Simulation summary

Formula	Space group	System	Method	Calculated smallest direct gap [eV]
tetragonal CdMgTe2	I-42d, tetragonal	uniaxial ε_[001] = +3%, ε⊥ = 0	DFT-PBEsol	1.366